Computed values

Compound; Space group; System; Theory; Remark; Volume of migration, defined as +∂E_m/∂p [Å^3]; Lowest slope of migration energy vs. tensile biaxial strain in the (001) plane among hop orientations [meV/%]; Biaxial strain sensitivity of the activation energy for migration, (001) plane, tension positive, signed maximum over orientations [meV/%]; Minimum strain derivative of the migration barrier over orientations, uniaxial stress along [110] (tensile strain positive) [meV/%]; max. dE_m/dε over orientations (uniaxial stress ∥ [110], tensile ε > 0) [meV/%]
BN; F-43m; V migration by the interstitial mechanism, path: the lowest for long-range travel, charge +2; hybrid DFT (HSE06); "a change of spin could lower the barrier; a rival form or path lies close; not checked against measurements"; -1.3; 47; 56; -59; 106